Calculated properties

Calculations on Ni₃Fe₂Mn (space group P2/m, #10) (+1% biaxial strain in the (001) plane) with PBE yield a computed E_g of 0.0 eV.
With HSE06, we obtain for CdMgNF (space group P3m1, #156) (+3% biaxial strain in the (0001) plane) a computed minimum vertical band gap of 0.332 eV.